DFT results

We ran PBEsol on lutetium trifluoride(10-10) surface (P-3m1) (13.4 Å thick) and found that its IP is 8.75 eV.
Measurements on Ta2O5 (phase not stated) find an electron affinity of 3.3 eV. When tantala(110) surface (Cmmm) (7.4 Å thick) is calculated with PBE, the electron affinity χ is 3.88 eV.
When WMoAl10 (P312) is calculated with LDA, the DOS within ~0.4 eV of E_F is 0.191 states/eV per atom.
We ran PBEsol on HfTi2MoN2 (C2) (remark: doubtful: the cell and its end members may not have kept one structure) and found that its enthalpy of mixing ΔH_mix from the Imm2 end members Ti3MoN2 and Hf3MoN2 is 5.498 meV/atom.
When ordered Hf0.2Zr0.8N (R-3m) is calculated with MACE-MPA-0 (machine-learned potential), the C44 is 151.0 GPa.
When half-Heusler ScNiSb (F-43m) is calculated with PBEsol, the E_form is -0.95 eV atom⁻¹.
We ran RPBE on substitutional silicon on the antimony site in ordered InP0.5Sb0.5 (P3m1) (+0.5% biaxial strain in the (0001) plane, 1/9 doping) and found that its DOS within ~0.4 eV of E_F is 0.109 states/eV per atom.
We ran r2SCAN on rock-salt titanium mononitride (Fm-3m) and found that its DOS within ~0.2 eV of E_F is 0.407 states/eV per atom and its average Fermi velocity is 7.318 10⁵ m/s.
When rutile vanadium dioxide(100) surface (6.9 Å thick) is calculated with PBE, the specific surface energy is 0.54 J/m².
When alpha-cristobalite-like carbon dioxide(001) surface (P41212) (7.1 Å thick) is calculated with PBE, the IP is 9.17 eV.
We ran r2SCAN on Hf3CN2(001) surface (Immm) (9.6 Å thick) and found that its average nearest-neighbor distance ⟨d_NN⟩ is 2.210 Å, its slab thickness between the outermost nuclei is 7.933 Å and its minimum distance between any two atoms is 2.142 Å.
We ran PBE on a neutral carbon-site vacancy (next to 3 Nb and 3 Ta) in ordered Ta0.5Nb0.5C (R-3m) (32-site supercell) and found that its mean outward NN displacement Δr around the defect is 0.059 Å and its largest atomic shift in the host crystal is 0.064 Å.